Calculated properties

crystal  case  method  remark  result
methylated amorphous SiO₂ as a model for SiOCH, with 2.8 Si–CH₃ nm⁻² and 1.4 OH nm⁻²  reaction O-H* + Ir(MeCp)(chd) → O-Ir(chd)* + MeCpH (Ir(MeCp)(chd) = (1,3-cyclohexadiene)(methylcyclopentadienyl)iridium) at a full inhibitor layer of (dimethylamino)trimethylsilane (bound by SiMe3(NMe2) + H* → SiC3H9* + C2H7N; 0.7 per nm²), at a gas pressure of 10 Pa, in a 1.45 nm² simulation cell  transition-state theory on optB88-vdW//r²SCAN+rVV10  not checked against measurements; one patch of a glass that a learned potential made; the slab may have a lower form; with estimated vibrations  activation energy of the reaction from the adsorbed state, from the local Arrhenius slope at 250 °C 1.54 eV; log10 of the surface reaction rate constant relative to the adsorbed state, k in s⁻¹, T = 250 °C -1.6; lg(k_rev/s⁻¹), T = 250 °C 7.4; k_B T² d ln k_des/dT for the gaseous product at 250 °C 1.13 eV; log10 of the rate coefficient for desorption of the gaseous product in s⁻¹ at 250 °C 7.4; log10 of the reaction probability per impingement at T = 250 °C -12.7
amorphous RuO₂ film on Ru(0001) bearing 3.8 OH/nm² (model of the native oxide on Ru)  reaction Zr(NMe2)4 → C8H23N4Zr* + H* (by C-H scission; Zr(NMe2)4 = tetrakis(dimethylamido)zirconium), slab cell with a surface area of 1.57 nm²  r²SCAN+rVV10  its electronic state is in doubt; one patch of a glass that a learned potential made  q_Bader of the reacting Ru atom at the transition state 1.06 e; q_Bader of the reacting O atom at the transition state -0.94 e; q_Bader of the reacting C atom at the transition state 0.39 e; q_Bader of the reacting H atom at the transition state 0.30 e
clean W(110) surface  reaction HfCp(NMe2)3 → Hf(C5H5)(NMe2)2* + NMe2* (HfCp(NMe2)3 = (cyclopentadienyl)tris(dimethylamido)hafnium) at a full inhibitor layer of (dimethylamino)dimethyl(octyl)silane (bound by SiMe2(nOct)(NMe2) → SiC11H26N* + CH3*; 1.3 per nm²), at a gas pressure of 10 Pa, in a 1.48 nm² simulation cell  transition-state theory on r²SCAN+rVV10  not checked against measurements; an unconfirmed saddle; the inhibitors move aside, over an unknown barrier; the product can fall back, so it assumes a further step that takes 1 s; with estimated vibrations  log10 of the net turnover frequency in s⁻¹ at 150 °C, neglecting competing reactions -27.7; log10 of the net turnover frequency in s⁻¹ at 250 °C, neglecting competing reactions -26.3; log10 of the net turnover frequency in s⁻¹ at 350 °C, neglecting competing reactions -25.3
amorphous HfO₂ film surface with an areal OH density of 6.7/nm²  reaction [C8H17O3P]H* + HfCp(NMe2)3 → [C8H17O3P]Hf(C5H5)(NMe2)2* + HNMe2 (HfCp(NMe2)3 = (cyclopentadienyl)tris(dimethylamido)hafnium) at a full inhibitor layer of octylphosphonic acid (bound by OctPO3H2 + OH* → PC8H17O3* + H* + H2O; 5.0 per nm²), less one molecule per cell,, at a gas pressure of 10 Pa, in a 1.19 nm² simulation cell  transition-state theory on ωB97M-V//r²SCAN+rVV10  not checked against measurements; from a constrained structure, not a true saddle; one patch of a glass that a learned potential made; the final products' energy is unknown; the reference layer relaxed to a lower form; with estimated vibrations  log10 of the net turnover frequency in s⁻¹ at 150 °C, neglecting competing reactions -49.4; log10 of the net turnover frequency in s⁻¹ at 250 °C, neglecting competing reactions -41.3; log10 of the net turnover frequency in s⁻¹ at 350 °C, neglecting competing reactions -35.8
clean TiN(100) surface  tris(acetylacetonato)iridium adsorbed, at a gas pressure of 10 Pa, in a 1.78 nm² simulation cell  transition-state theory on r²SCAN+rVV10  not checked against measurements; the adsorbed molecule has a nearly broken bond  log10 θ_eq of the intact molecule at 250 °C, neglecting reactions 0.0
amorphous Si3N4 with 4.3 NH2 and 4.3 NH per nm²  reaction N-H* + Al(iBu)3 → N-Al(iBu)2* + isobutane (Al(iBu)3 = triisobutylaluminium), 2.33 nm² cell  ωB97M-V//r²SCAN+rVV10  not checked against measurements; its edge-sharing tetrahedra may be unusually reactive; one patch of a glass that a learned potential made; the slab has a lower form  reaction energy from the separated reactants to the adsorbed products -2.97 eV; reaction energy from the separated reactants to the separated products -2.50 eV; ΔE, separated reactants → separated products, annealed surface -2.63 eV; gaseous product desorption energy 0.47 eV
amorphous InGaZnO₄ film surface with an areal OH density of 6.9/nm²  reaction Mo(PhEt)2 → Mo(PhEt)* + PhEt (Mo(PhEt)2 = bis(ethylbenzene)molybdenum), slab cell with a surface area of 1.16 nm²  r²SCAN+rVV10  this method missed its lab check on barriers; a lower path may exist; crowded by its periodic images; one patch of a glass that a learned potential made; the slab has a lower form  transition-state energy relative to the separated reactants 0.12 eV
clean Mo(110) surface  reaction C3H9Si* → CH3* + C2H6Si* at a full inhibitor layer of (diethylamino)trimethylsilane (bound by SiMe3(NEt2) → C4H10N* + SiC3H9*; 1.3 per nm²), slab cell with a surface area of 1.54 nm²  transition-state theory on rev-vdW-DF2//r²SCAN+rVV10  r2SCAN+rVV10 missed its lab check on layers' densities and losses; with estimated vibrations  forward Arrhenius activation energy at 250 °C 0.43 eV; log10[k₊ (s⁻¹)] for the forward reaction at 250 °C 8.9; log10 of the site-normalised forward rate (s⁻¹) at 250 °C, reverse step neglected 8.9